Computed values

compound, space group, case, theory, remark, result
CoFe2Nb2Si, "Cmcm, No. 63", (110) surface, r²SCAN, -, work function 4.6 eV
In2MgCu2S5, "Cm, No. 8", -, HSE, -, volume 22 Å³ per atom
BiSn4In, "C2/m, No. 12", (310) surface, RPBE, -, work function 3.8 eV
CoFe9Mn3, "P1, No. 1", -, r²SCAN, -, shear modulus 71 GPa; Young's modulus 180 GPa
Zn2P2S6, R-3, -, optB86b-vdW, -, volume 20 Å³ per atom
Ga7P7H3Cl3, C2/m, -, r2SCAN+rVV10, -, formation energy -0.6 eV per atom
OsRe10C3N2, "P-6m2, No. 187", -, r²SCAN, -, volume 12 Å³ per atom
gallium monoiodide, "Cmcm, No. 63", H at an interstitial site (H_{i}), "r2SCAN, against HSE06's band edges", relaxed again to a volume 13% larger than its try's, "defect's donor level, below the conduction-band bottom 0.80 eV; defect's acceptor level, above the valence-band top 1.48 eV; defect's deepest level, from the nearer band edge 0.80 eV; formation energy of interstitial H⁺ at the valence-band top -0.06 eV"
orthorhombic manganese phosphide, "Pnma, No. 62", (011) surface, r²SCAN, -, surface energy 1.3 J/m²
ilmenite-type SnTiO3, -, -, r²SCAN, -, density 4.43 g/cm³; energy above competing phases 11 meV/atom; cohesive energy 5.84 eV/atom
Cs2MgSiS4, Fddd, -, HSE, -, formation energy -1.4 eV per atom
Ti2Au3C, P63/mmc, -, r²SCAN, -, density 12.68 g/cm³; cohesive energy 5.09 eV/atom; states at Fermi level 0.461 per eV per atom
uranyl hydroxide, "Pbca, No. 61", -, r2SCAN+rVV10, -, bulk modulus 41 GPa
Y2BaTe4, "Pnma, No. 62", -, DD-RSH-CAM with spin-orbit coupling, -, theoretical excess of the least direct gap over the band gap by DD-RSH-CAM 0.00 eV
ZnCu4AgO8, "Cm, No. 8", -, r²SCAN, the magnetic order is undecided, largest atomic moment 0.98 μB; magnetisation 0.55 T; size of the spin polarisation at Fermi level 13 %; lead of parallel spins over the best other order 0.0 meV per magnetic atom
Pd2Te3S, P21, -, r2SCAN+rVV10, -, shear modulus 21 GPa; Young's modulus 53 GPa
Fe2Bi2Ca3O9, "Cmc21, No. 36", -, r²SCAN, -, volume 15 Å³ per atom
MgGeV2O8, C2/m, (110) surface, r²SCAN, -, surface energy 0.4 J/m²
GaAgP2S6, "C2, No. 5", -, r2SCAN+rVV10, -, net magnetic moment 0.0 μB per atom
Al7MgLu7SiO24, "P1, No. 1", -, r²SCAN, -, density 7.89 g/cm³; energy above competing phases 46 meV/atom; cohesive energy 6.76 eV/atom
calcium cyanamide, "R-3m, No. 166", -, G0W0 from r2SCAN, -, theoretical band gap by G0W0 5.97 eV
Cu2CaO4, "I41/a, No. 88", -, HSE, -, theoretical band gap 2.3 eV
Ru5Ta4, "I4/mmm, No. 139", -, r²SCAN, -, volume 16 Å³ per atom
MoSn2, P6222, -, r²SCAN, -, net magnetic moment 0.0 μB per atom